Calculated properties

Calculations on rhombohedral NiS₂ [R-3m, no. 166] with r2SCAN+rVV10 yield a size of the S NMR quadrupolar coupling C_Q of 1.78 MHz and a highest S NQR frequency of 0.891 MHz.
Calculations on tetragonal LaPd₂PtGe [I4mm, no. 107] with r²SCAN yield a size of the Pd NMR quadrupolar coupling C_Q of 55.5 MHz, a highest Pd NQR frequency of 16.4 MHz, a zz component of the Ge electric-field-gradient tensor in its principal axis system of -5.83 ×10²¹ V/m², an asymmetry parameter of the electric field gradient at Ge of 0.00, a size of the Ge NMR quadrupolar coupling C_Q of 27.6 MHz and a highest Ge NQR frequency of 4.61 MHz.
Calculations on K2LiNbO4 [P21/c] with r²SCAN yield a size of the Nb NMR quadrupolar coupling C_Q of 41.1 MHz and a highest Nb NQR frequency of 6.70 MHz.
Calculations on Ba2GaF8 [P-1] with r²SCAN yield a size of the Ga NMR quadrupolar coupling C_Q of 17.3 MHz and a highest Ga NQR frequency of 8.93 MHz.